Task: estimate the DFT (r2SCAN) result for TaNi4Zn3 (P4/mmm).
Answer: mean net atomic charge of Ta from Bader analysis 0.87 e, mean net atomic charge of Ni from Bader analysis -0.38 e and mean net atomic charge of Zn from Bader analysis 0.22 e

Task: estimate the DFT (r2SCAN) result for Ca₂Ir₂Sb (C2/c).
Answer: mean net atomic charge of Ca from Bader analysis 1.38 e, mean net atomic charge of Ir from Bader analysis -1.33 e and mean net atomic charge of Sb from Bader analysis -0.12 e

Q: What does DFT (r2SCAN) give for Sc3Pd2In (P4/mmm)?
A: The mean net atomic charge of Sc from Bader analysis is 1.53 e, the mean net atomic charge of Pd from Bader analysis is -1.69 e and the mean net atomic charge of In from Bader analysis is -1.21 e.

Q: What does DFT (r2SCAN) give for Ba₆Cu₃N₅ (P4₂mc)?
A: The mean net atomic charge of Ba from Bader analysis is 1.29 e, the mean net atomic charge of Cu from Bader analysis is 0.16 e and the mean net atomic charge of N from Bader analysis is -1.64 e.

Task: estimate the DFT (r2SCAN) result for CaBi₂RuO₈ (P2/m).
Answer: mean net atomic charge of Ca from Bader analysis 1.62 e, mean net atomic charge of Bi from Bader analysis 2.44 e, mean net atomic charge of Ru from Bader analysis 2.11 e and mean net atomic charge of O from Bader analysis -1.08 e

Q: What does r²SCAN+rVV10 give for C₁₅H₁₂BrFN₂O₄ (P1)?
A: The mean net atomic charge of C from Bader analysis is 0.04 e, the mean net atomic charge of H from Bader analysis is 0.09 e, the mean net atomic charge of O from Bader analysis is -0.47 e, the mean net atomic charge of N from Bader analysis is 0.47 e, the mean net atomic charge of Br from Bader analysis is -0.07 e and the mean net atomic charge of F from Bader analysis is -0.68 e.

Q: What does r²SCAN+rVV10 give for Ca₄AsI₅ (C2/m)?
A: The mean net atomic charge of Ca from Bader analysis is 1.49 e, the mean net atomic charge of As from Bader analysis is -2.03 e and the mean net atomic charge of I from Bader analysis is -0.78 e.

Task: estimate the r²SCAN+rVV10 result for Ba₂SrYS₄ (P2/m).
Answer: mean net atomic charge of Ba from Bader analysis 1.33 e, mean net atomic charge of Sr from Bader analysis 1.48 e, mean net atomic charge of Y from Bader analysis 1.95 e and mean net atomic charge of S from Bader analysis -1.52 e

Task: estimate the DFT (r2SCAN) result for Sr2Au6Zn3 (R-3c).
Answer: mean net atomic charge of Sr from Bader analysis 1.47 e, mean net atomic charge of Au from Bader analysis -0.70 e and mean net atomic charge of Zn from Bader analysis 0.41 e

Q: What does DFT (r2SCAN) give for Sc₃Ir₂Zn₃ (P-62m)?
A: The mean net atomic charge of Sc from Bader analysis is 1.58 e, the mean net atomic charge of Ir from Bader analysis is -1.92 e and the mean net atomic charge of Zn from Bader analysis is -0.30 e.

Task: estimate the DFT (r2SCAN) result for MgAuF₆ (R-3).
Answer: mean net atomic charge of Mg from Bader analysis 1.80 e, mean net atomic charge of Au from Bader analysis 1.96 e and mean net atomic charge of F from Bader analysis -0.63 e

Q: What does DFT (r2SCAN) give for Ni₂TaAl (P6₃/mmc)?
A: The mean net atomic charge of Ni from Bader analysis is -1.61 e, the mean net atomic charge of Ta from Bader analysis is 1.31 e and the mean net atomic charge of Al from Bader analysis is 1.91 e.

Task: estimate the DFT (r2SCAN) result for BaTh2NpN5 (Immm).
Answer: mean net atomic charge of Ba from Bader analysis 1.43 e, mean net atomic charge of Th from Bader analysis 2.36 e, mean net atomic charge of Np from Bader analysis 2.21 e and mean net atomic charge of N from Bader analysis -1.67 e

Task: estimate the DFT (r2SCAN) result for PtGeSi (P2₁/c).
Answer: mean net atomic charge of Pt from Bader analysis -1.40 e, mean net atomic charge of Ge from Bader analysis 0.37 e and mean net atomic charge of Si from Bader analysis 1.03 e

Q: What does DFT (r2SCAN) give for MoNiRu (P2₁/m)?
A: The mean net atomic charge of Mo from Bader analysis is 0.65 e, the mean net atomic charge of Ni from Bader analysis is -0.23 e and the mean net atomic charge of Ru from Bader analysis is -0.42 e.

Q: What does r²SCAN+U give for Ta₂VO₆ (P-31m)?
A: The mean net atomic charge of Ta from Bader analysis is 2.99 e, the mean net atomic charge of V from Bader analysis is 1.64 e and the mean net atomic charge of O from Bader analysis is -1.27 e.

Task: estimate the r²SCAN+rVV10 result for NaLiGeSe₃ (Cmcm).
Answer: mean net atomic charge of Na from Bader analysis 0.87 e, mean net atomic charge of Li from Bader analysis 0.90 e, mean net atomic charge of Ge from Bader analysis 0.96 e and mean net atomic charge of Se from Bader analysis -0.91 e

Task: estimate the DFT (r2SCAN) result for KNaHfS3 (C2/m).
Answer: mean net atomic charge of K from Bader analysis 0.80 e, mean net atomic charge of Na from Bader analysis 0.86 e, mean net atomic charge of Hf from Bader analysis 2.29 e and mean net atomic charge of S from Bader analysis -1.32 e

Q: What does DFT (r2SCAN) give for CaRuSi3 (I4mm)?
A: The mean net atomic charge of Ca from Bader analysis is 1.38 e, the mean net atomic charge of Ru from Bader analysis is -1.54 e and the mean net atomic charge of Si from Bader analysis is 0.05 e.

Task: estimate the DFT (r2SCAN) result for Sr₂BiPdO₆ (P2₁/c).
Answer: mean net atomic charge of Sr from Bader analysis 1.63 e, mean net atomic charge of Bi from Bader analysis 2.35 e, mean net atomic charge of Pd from Bader analysis 1.41 e and mean net atomic charge of O from Bader analysis -1.17 e

Q: What does DFT (r2SCAN) give for Th₅Pb₃ (P6₃/mcm)?
A: The mean net atomic charge of Th from Bader analysis is 0.99 e and the mean net atomic charge of Pb from Bader analysis is -1.65 e.

Task: estimate the DFT (r2SCAN) result for BiScV₂O₈ (P-3m1).
Answer: mean net atomic charge of Bi from Bader analysis 2.09 e, mean net atomic charge of Sc from Bader analysis 2.17 e, mean net atomic charge of V from Bader analysis 2.27 e and mean net atomic charge of O from Bader analysis -1.10 e

Q: What does r²SCAN+rVV10 give for Ba₆SbI₃Br₂ (C2/m)?
A: The mean net atomic charge of Ba from Bader analysis is 1.19 e, the mean net atomic charge of Sb from Bader analysis is -2.05 e, the mean net atomic charge of I from Bader analysis is -1.02 e and the mean net atomic charge of Br from Bader analysis is -1.02 e.

Task: estimate the DFT (r2SCAN) result for Ca₂Ir₂ZnSn₃ (Cm).
Answer: mean net atomic charge of Ca from Bader analysis 1.40 e, mean net atomic charge of Ir from Bader analysis -1.59 e, mean net atomic charge of Zn from Bader analysis 0.09 e and mean net atomic charge of Sn from Bader analysis 0.10 e

Q: What does DFT (r2SCAN) give for HfZrIn (I4mm)?
A: The mean net atomic charge of Hf from Bader analysis is 0.29 e, the mean net atomic charge of Zr from Bader analysis is 0.84 e and the mean net atomic charge of In from Bader analysis is -1.13 e.

Task: estimate the DFT (r2SCAN) result for MgNb₂Pt₉ (P4/mmm).
Answer: mean net atomic charge of Mg from Bader analysis 1.65 e, mean net atomic charge of Nb from Bader analysis 1.74 e and mean net atomic charge of Pt from Bader analysis -0.57 e

Task: estimate the r²SCAN+U result for LiBaVF₆ (C2).
Answer: mean net atomic charge of Li from Bader analysis 0.92 e, mean net atomic charge of Ba from Bader analysis 1.77 e, mean net atomic charge of V from Bader analysis 2.12 e and mean net atomic charge of F from Bader analysis -0.80 e

Task: estimate the r²SCAN+rVV10 result for Sr₂Sn(Se₄)(OH)₆·6H₂O (P-1).
Answer: mean net atomic charge of Sr from Bader analysis 1.70 e, mean net atomic charge of Sn from Bader analysis 2.60 e, mean net atomic charge of O from Bader analysis -1.27 e, mean net atomic charge of H from Bader analysis 0.59 e and mean net atomic charge of Se from Bader analysis -0.33 e

Q: What does DFT (r2SCAN) give for URhGa₅ (P4/mmm)?
A: The mean net atomic charge of U from Bader analysis is 1.23 e, the mean net atomic charge of Rh from Bader analysis is -1.06 e and the mean net atomic charge of Ga from Bader analysis is -0.03 e.

Task: estimate the DFT (r2SCAN) result for TlAc₂InO₆ (P2₁/c).
Answer: mean net atomic charge of Tl from Bader analysis 1.55 e, mean net atomic charge of In from Bader analysis 1.92 e, mean net atomic charge of Ac from Bader analysis 2.28 e and mean net atomic charge of O from Bader analysis -1.34 e

Task: estimate the DFT (r2SCAN) result for TlBi2O4Br (P4/mmm).
Answer: mean net atomic charge of Tl from Bader analysis 1.69 e, mean net atomic charge of Bi from Bader analysis 1.86 e, mean net atomic charge of Br from Bader analysis -0.73 e and mean net atomic charge of O from Bader analysis -1.17 e

Q: What does r²SCAN+rVV10 give for Sr₃P₂F (C2/c)?
A: The mean net atomic charge of Sr from Bader analysis is 1.46 e, the mean net atomic charge of P from Bader analysis is -1.74 e and the mean net atomic charge of F from Bader analysis is -0.89 e.